Cu8MnSn3Se4S8 in No. 8
functional: DFT-r2SCAN
density: 5.02 g/cm³
energy above competing phases: 29 meV/atom
cohesive energy: 3.67 eV/atom
states at Fermi level: 0.29 per eV per atom

LiYB in No. 63
functional: DFT-r2SCAN
volume: 19.2 Å³ per atom

CoAu2O5 in No. 2
functional: DFT-r2SCAN
energy of formation: -0.27 eV per atom

Mg2GaCr3S8 in No. 166
functional: r2SCAN+rVV10
elongation of the equilibrium shape: 1.06
flatness of the equilibrium shape: 1
mean surface energy of the equilibrium shape: 0.96 J/m²
formation energy of a 5 nm particle: -1.043 eV per atom
sphericity of the equilibrium shape: 0.94

PtAg2Se in No. 63, (110) face
functional: RPBE
surface energy: 0.26 J/m²

ordered Cu2Te2.5Se0.5 in No. 59, (010) face
functional: DFT-r2SCAN
work function: 4.68 eV

AgGe2As3 in No. 9, (101) face
functional: DFT-r2SCAN
surface energy: 0.50 J/m²

Zn3CoFe8O16 in No. 115
functional: r2SCAN+U
largest atomic moment: 4.01 μB
magnetisation: 0.00 T
lead of parallel spins over the best other order: -35 meV per magnetic atom

Sc3Cu in Pnma
functional: DFT-r2SCAN
calculated band gap: 0.00 eV

LaMg3Rh in No. 11, (001) face
functional: DFT-r2SCAN
work function: 3.66 eV

Bi2ZrO5 in No. 62, lead-on-bismuth substitution (Pb_Bi)
functional: r2SCAN, against HSE06's band edges
defect's donor level, below the conduction-band bottom: 2.03 eV
defect's deepest level, from the nearer band edge: 0.38 eV
defect's acceptor level, above the valence-band top: 0.38 eV

RbZn2Sb2 in No. 139
functional: DFT-r2SCAN
bulk modulus: 28 GPa

V8C6Se in No. 71, NM calculation
functional: DFT-r2SCAN
energy of formation: -0.40 eV per atom

LiHgAsO4 in No. 82, (100) face
functional: DFT-r2SCAN
surface energy: 0.39 J/m²

WRu2 in I41/amd, (116) surface
functional: DFT-r2SCAN
surface energy: 2.70 J/m²

PtGeTe in No. 198
functional: DFT-HSE06
calculated least direct gap: 0.87 eV